DFT results

Calculations on a single Fe adatom on α-cristobalite SiO2(101) with 2.4 OSiMe3 and 2.4 OH per nm² (unreacted adsorbed state) with HSE06+D3(BJ)//r2SCAN+rVV10 (remark: the same calculation in r2SCAN+rVV10 missed its lab check; may include a change of the surface itself; an atom lies within the surface) yield a binding energy against the free atom (positive if bound) of 0.54 eV.